DFT results

gas-phase oxidative addition Rh(EtCp) + HI → RhH(EtCp)I by ωB97X-D3(BJ) => Hirshfeld stockholder charge of the first reactant's rhodium atom 0.23 e, reacting I-H bond distance in reactant 2 1.61 angstrom, Mayer's bond order for the reacting iodine-hydrogen bond in the second-listed reactant 0.99, Hirshfeld partial charge on the I atom of the second reactant -0.06 e